Calculated properties

At the r2SCAN+rVV10 level, orthorhombic C4H4CdN10 [Pbcn, #60] shows a rms displacement along one axis at 0 K (Cd) of 0.041 Å, a rms displacement along one axis at 0 K (C) of 0.056 Å, a rms displacement along one axis at 0 K (N) of 0.061 Å and a rms displacement along one axis at 0 K (H) of 0.139 Å.

At the r²SCAN level, orthorhombic TiHf3Ba4O12 [Amm2, #38] shows a rms displacement along one axis at 0 K (Ba) of 0.036 Å, a rms displacement along one axis at 0 K (Hf) of 0.026 Å, a rms displacement along one axis at 0 K (Ti) of 0.039 Å and a rms displacement along one axis at 0 K (O) of 0.060 Å.

At the r²SCAN level, tetragonal CdGeN2 [I-42d, #122] shows a rms displacement along one axis at 0 K (Cd) of 0.037 Å, a rms displacement along one axis at 0 K (Ge) of 0.033 Å and a rms displacement along one axis at 0 K (N) of 0.051 Å.

At the r²SCAN level, orthorhombic InSiP3 [Pnma, #62] shows a rms displacement along one axis at 0 K (In) of 0.043 Å, a rms displacement along one axis at 0 K (Si) of 0.048 Å and a rms displacement along one axis at 0 K (P) of 0.048 Å.

According to r²SCAN, orthorhombic Sr4N2Se [Cmcm, #63] has a rms displacement along one axis at 0 K (Sr) of 0.044 Å, a rms displacement along one axis at 0 K (N) of 0.070 Å and a rms displacement along one axis at 0 K (Se) of 0.046 Å.

According to r2SCAN+rVV10, orthorhombic Al2Ba3P4 [Pnma, #62] has a rms displacement along one axis at 0 K (Ba) of 0.041 Å, a rms displacement along one axis at 0 K (Al) of 0.052 Å and a rms displacement along one axis at 0 K (P) of 0.053 Å.

According to r²SCAN, trigonal CaMg2P2O8 [P-3, #147] has a rms displacement along one axis at 0 K (Ca) of 0.050 Å, a rms displacement along one axis at 0 K (Mg) of 0.052 Å, a rms displacement along one axis at 0 K (P) of 0.042 Å and a rms displacement along one axis at 0 K (O) of 0.063 Å.

According to r²SCAN, monoclinic KPO3NH3 [P21/c, #14] has a rms displacement along one axis at 0 K (K) of 0.061 Å, a rms displacement along one axis at 0 K (P) of 0.048 Å, a rms displacement along one axis at 0 K (O) of 0.068 Å, a rms displacement along one axis at 0 K (N) of 0.064 Å and a rms displacement along one axis at 0 K (H) of 0.126 Å.

At the r2SCAN+rVV10 level, monoclinic Zn2Ba2As3 [C2/m, #12] shows a rms displacement along one axis at 0 K (Ba) of 0.039 Å, a rms displacement along one axis at 0 K (Zn) of 0.049 Å and a rms displacement along one axis at 0 K (As) of 0.043 Å.

According to r²SCAN, trigonal Mn2CaAs2 [P-3m1, #164] has a rms displacement along one axis at 0 K (Ca) of 0.052 Å, a rms displacement along one axis at 0 K (Mn) of 0.047 Å and a rms displacement along one axis at 0 K (As) of 0.041 Å.

According to r2SCAN+U, monoclinic U2(C2O4)F6·2H2O [C2/c, #15] has a rms displacement along one axis at 0 K (U) of 0.028 Å, a rms displacement along one axis at 0 K (H) of 0.144 Å, a rms displacement along one axis at 0 K (C) of 0.055 Å, a rms displacement along one axis at 0 K (O) of 0.066 Å and a rms displacement along one axis at 0 K (F) of 0.064 Å.

At the r²SCAN level, tetragonal PaNa3F8 [I4/mmm, #139] shows a rms displacement along one axis at 0 K (Na) of 0.067 Å, a rms displacement along one axis at 0 K (Pa) of 0.030 Å and a rms displacement along one axis at 0 K (F) of 0.066 Å.

According to r²SCAN, tetragonal InAsO4 [I41/amd, #141] has a rms displacement along one axis at 0 K (In) of 0.033 Å, a rms displacement along one axis at 0 K (As) of 0.034 Å and a rms displacement along one axis at 0 K (O) of 0.060 Å.

At the r²SCAN level, monoclinic CdCa2TeO6 [P21/c, #14] shows a rms displacement along one axis at 0 K (Ca) of 0.049 Å, a rms displacement along one axis at 0 K (Cd) of 0.037 Å, a rms displacement along one axis at 0 K (Te) of 0.028 Å and a rms displacement along one axis at 0 K (O) of 0.059 Å.

At the r²SCAN level, tetragonal GaZr2 [I4/mcm, #140] shows a rms displacement along one axis at 0 K (Zr) of 0.038 Å and a rms displacement along one axis at 0 K (Ga) of 0.040 Å.

According to r²SCAN, cubic DyAs [Fm-3m, #225] has a rms displacement along one axis at 0 K (Dy) of 0.033 Å and a rms displacement along one axis at 0 K (As) of 0.039 Å.

At the r²SCAN level, pyrochlore Ru2Tm2O7 shows a rms displacement along one axis at 0 K (Tm) of 0.032 Å, a rms displacement along one axis at 0 K (Ru) of 0.029 Å and a rms displacement along one axis at 0 K (O) of 0.053 Å.

According to r2SCAN+rVV10, monoclinic Sr6Sb2AsP [P21/c, #14] has a rms displacement along one axis at 0 K (Sr) of 0.050 Å, a rms displacement along one axis at 0 K (Sb) of 0.046 Å, a rms displacement along one axis at 0 K (As) of 0.045 Å and a rms displacement along one axis at 0 K (P) of 0.054 Å.

According to r2SCAN+rVV10, BaCaZnAs2 [Cmc21] has a rms displacement along one axis at 0 K (Ba) of 0.041 Å, a rms displacement along one axis at 0 K (Ca) of 0.051 Å, a rms displacement along one axis at 0 K (Zn) of 0.048 Å and a rms displacement along one axis at 0 K (As) of 0.043 Å.

According to r2SCAN+rVV10, monoclinic Al2GeBr8 [C2/m, #12] has a rms displacement along one axis at 0 K (Al) of 0.058 Å, a rms displacement along one axis at 0 K (Ge) of 0.056 Å and a rms displacement along one axis at 0 K (Br) of 0.058 Å.

According to r²SCAN, B20 FeGe [P213] has a rms displacement along one axis at 0 K (Fe) of 0.042 Å and a rms displacement along one axis at 0 K (Ge) of 0.040 Å.

At the r2SCAN+rVV10 level, antifluorite Rb2S [Fm-3m] shows a rms displacement along one axis at 0 K (Rb) of 0.056 Å and a rms displacement along one axis at 0 K (S) of 0.064 Å.

At the r²SCAN level, Hf2TiPt4Sb4 [I-42m] shows a rms displacement along one axis at 0 K (Hf) of 0.028 Å, a rms displacement along one axis at 0 K (Ti) of 0.040 Å, a rms displacement along one axis at 0 K (Pt) of 0.029 Å and a rms displacement along one axis at 0 K (Sb) of 0.033 Å.

According to r²SCAN, BaSrF2 [R-3m] has a rms displacement along one axis at 0 K (Ba) of 0.041 Å, a rms displacement along one axis at 0 K (Sr) of 0.048 Å and a rms displacement along one axis at 0 K (F) of 0.070 Å.

According to r²SCAN, PtGeTe [P213] has a rms displacement along one axis at 0 K (Pt) of 0.028 Å, a rms displacement along one axis at 0 K (Ge) of 0.038 Å and a rms displacement along one axis at 0 K (Te) of 0.032 Å.

According to r2SCAN+rVV10, monoclinic UBa2Cs2S6 [C2/m, #12] has a rms displacement along one axis at 0 K (Cs) of 0.051 Å, a rms displacement along one axis at 0 K (Ba) of 0.043 Å, a rms displacement along one axis at 0 K (U) of 0.031 Å and a rms displacement along one axis at 0 K (S) of 0.057 Å.

At the r2SCAN+rVV10 level, USb2O6 [C2/m] shows a rms displacement along one axis at 0 K (U) of 0.029 Å, a rms displacement along one axis at 0 K (Sb) of 0.034 Å and a rms displacement along one axis at 0 K (O) of 0.062 Å.

According to r²SCAN, In(SeO3)(OH) [P-1] has a rms displacement along one axis at 0 K (In) of 0.037 Å, a rms displacement along one axis at 0 K (H) of 0.155 Å, a rms displacement along one axis at 0 K (Se) of 0.040 Å and a rms displacement along one axis at 0 K (O) of 0.064 Å.

According to r²SCAN, Zr2Co [I4/mcm] has a rms displacement along one axis at 0 K (Zr) of 0.039 Å and a rms displacement along one axis at 0 K (Co) of 0.045 Å.

According to r²SCAN, monoclinic NbSb2 [C2/m, #12] has a rms displacement along one axis at 0 K (Nb) of 0.033 Å and a rms displacement along one axis at 0 K (Sb) of 0.034 Å.

At the r²SCAN level, monoclinic YSe2O6 [P21/c, #14] shows a rms displacement along one axis at 0 K (Y) of 0.038 Å, a rms displacement along one axis at 0 K (Se) of 0.040 Å and a rms displacement along one axis at 0 K (O) of 0.065 Å.

At the r2SCAN+U level, hexagonal CrMn3O8 [P63mc, #186] shows a rms displacement along one axis at 0 K (Mn) of 0.035 Å, a rms displacement along one axis at 0 K (Cr) of 0.036 Å and a rms displacement along one axis at 0 K (O) of 0.051 Å.